aqueous [In(C3H4N2)2(OH)(H2O)3]²⁺ ion, octahedral, singlet, ligand bound by 2 ring N, protonated at ring N ×2; ligand, in any protonation state: pyrazole by ωB97M-V/SMD//B3LYP-D4 with no outer waters -> HOMO energy -10.037 eV, ε_LUMO (orbital may be diffuse) 0.158 eV, continuum solvation energy -798.9 kJ/mol, dipole moment μ about the centre of mass 7.20 D
aqueous species Co(C2H7NO)2(H2O)2³⁺, octahedral, singlet, ligand bound by 2 alcohol OH and 2 amine N, protonated at coordinated alcohol O ×2; ligand, in any protonation state: ethanolamine by ωB97M-V/SMD//B3LYP-D4 with no outer waters -> HOMO energy -11.879 eV, ε_LUMO (orbital may be diffuse) -0.905 eV, continuum solvation energy -1817.3 kJ/mol, dipole moment μ about the centre of mass 1.54 D